Simulation summary

otherwise hydrogen-terminated Si(110) surface, band of the rock of SiH3 bonded to Ge (4 modes per cell) at the reacting site after the step Si2H6(g) → SiH3* + SiH3* (at two bonded surface atoms (bare Ge and bare Ge)), 1.3 nm² cell by rev-vdW-DF2 (remark: the product may have lower forms) → mean harmonic wavenumber weighted by IR intensity 492 cm-1
alpha-quartz SiO2 (P3221), N on O's site next to interstitial H, charge 0, C1 symmetry, local vibrational mode: the highest of 3, mainly a stretch of N-H by RPBE at r2SCAN's lattice → harmonic vibrational frequency 3460 cm-1